First-principles data

Si44N62H26 model of a-SiN:H with 20% hydrogen content, one triplet O2 molecule, at one cell's bottleneck, in a ring of 8 Si and 8 N atoms, centred 1.37 Å from the nearest atom of the undisturbed glass, closest contact O to H 1.90 Å / r2SCAN+rVV10 (remark: the glass is a bond-switching model; the search can miss sites where the gas takes an electron or reacts; for the intact gas, which may also react with the glass) / distance covered in the barrier-crossing hop: 4.9 angstrom / maximum displacement of any glass atom between the initial and final states of the hop: 0.4 angstrom / activation energy for that single hop out of the shallower well (coarser computational settings): 0.96 eV / diffusion barrier of that individual hop from its more stable site, with coarser settings: 1.59 eV
crystalline InAs (F-43m) containing 6.25 C_As impurities per hundred As sites (1.1×10²¹ cm⁻³), periodic array of neutral dopants, at the undoped r2SCAN+rVV10 lattice, no spin-orbit coupling / TASK on r2SCAN geometries (remark: the same calculation in HSE06 missed its lab check) / blue shift of the absorption edge: 0.365 eV / hole Drude effective mass: 0.507 mₑ / ħω_p: 1.74 eV
Ir(111), with a quarter layer of O in fcc hollows (2×2), surface Ir atom (bonded to 9 Ir, and to Si of the adsorbate; 1.2 Å below the adsorbate-free surface's top heavy atom) beside intact adsorbed SiF2, coverage 0.98 per nm² / PBEsol ΔSCF on r2SCAN+rVV10 geometries (remark: its lab check passed, but had no case like this; a bond of the surface opens) / Ir 4f7/2 binding energy (referenced to the Fermi level, calibrated to one measured line): 60.27 eV / E_B(Ir 4f7/2) − E_B(substrate Ir 4f7/2): -0.54 eV
Al(N(CH3)2)2 adsorbed on Al-terminated γ-TiAl(110) / rev-vdW-DF2 / nearest-neighbour Al_ads–Ti_surf distance: 2.57 angstrom / nearest-neighbor distance from adsorbate Al to surface Al: 2.73 angstrom / nearest-neighbour N_ads–Al_surf distance: 2.12 angstrom / Al-N bond length of the adsorbed species: 1.95 angstrom / C-N bond length of the adsorbed species: 1.48 angstrom
Al adatom on Li-terminated L12 Al3Li(100), top atoms shifted to the lowest form found in the cut's own cell / DFT (PBEsol) (remark: the same calculation in r2SCAN missed its lab check on pure metals' adatoms; its lowest form is Al on Li's site plus Li adatom; may not be converged with the cell's size; this form of the face wouldn't be stable in equilibrium) / hopping barrier: 0.29 eV / Arrhenius activation energy for diffusion (formation + migration), stoichiometric material at 300 °C: 0.49 eV / saddle-point energy relative to the unreconstructed defect: 0.17 eV
reaction CuCl* + Al* → AlCl* + Cu* on Al-terminated θ-CuAl2(001) / harmonic transition-state theory on RPBE//rev-vdW-DF2 (remark: the saddle is only one stage's, and another may be higher; DFT didn't follow the whole path) / log10 of the forward rate constant in s⁻¹ at 200 °C, per site at unit coverages: 7.2 / log10 of the forward rate constant in s⁻¹ at 300 °C, per site at unit coverages: 8.2 / log10 of the forward rate constant in s⁻¹ at 400 °C, per site at unit coverages: 8.9
gas-phase dissociative electron attachment e⁻ + GeMe2Cl → GeMeCl + CH3⁻ / PBE0-D3(BJ)//ωB97X-D3(BJ) (remark: not checked against measurements) / thermodynamic threshold (T = 0 K): 1.84 eV
(Zn, Zr)-codoped w-AlN with Zn on 16.7% and Zr on 16.7% of cation sites, (0001) film at -1% biaxial strain, one quasi-random Al32Zn8Zr8N48 cell / HSE06 on r2SCAN+rVV10 geometries (remark: this method missed its lab check) / theoretical energy band gap (counting any defect levels): 2.94 eV
Ti (space group P63/mmc), fluorine interstitial defect (F_i), under 1 bar each of HF and H2, if no compound forms / PBEsol on rescaled r2SCAN geometries (remark: not checked against measurements; beyond the dilute limit, so only a formal value) / common logarithm of the equilibrium F-to-host atom ratio in solid solution at 100 °C: 6.1 / common logarithm of the equilibrium F-to-host atom ratio in solid solution at 400 °C: 1.3 / common logarithm of the equilibrium F-to-host atom ratio in solid solution at 800 °C: -0.8
clean Cu(111) slab, etch step CCl4(g) → CCl3 (on 3 Cu) + Cl (on 3 Cu), where the CCl3 is held only through its Cl, with no bond from its C to the surface (CCl4 breaking its C-Cl bond), 0.88 nm² cell / r2SCAN+rVV10 (remark: a far lower form of the product probably exists) / zero-point contribution to the reaction energy, referenced to the separated reactants and taken to the product: -0.05 eV
cubic CdS (space group F-43m), molybdenum dopant on a cadmium site (Mo_Cd) / r2SCAN with HSE06 band edges (remark: a further charge may be stable) / highest stable charge state: 2 e / q_min (lowest stable charge state): 0.00 e
Ag (space group Fm-3m), freestanding nanowire (growth direction [111], diameter 0.47 nm), 7 atoms per repeat / PBEsol on rescaled r2SCAN geometries (remark: run without spin, though it may be magnetic) / N(E_F): 0.964 states/(eV atom)